Computed values

## Cu3Pd in R-3m
r2SCAN meta-GGA results
mass density: 9.88 g/cm³
decomposition energy (negative if stable): 77 meV per atom
atomization energy per atom: 3.97 eV/atom
density of states at the Fermi level: 0.37 per eV per atom

## Co16Ge7VO32 in P-43m
HSE06 hybrid DFT results
mass density: 5.79 g/cm³
decomposition energy (negative if stable): 3 meV per atom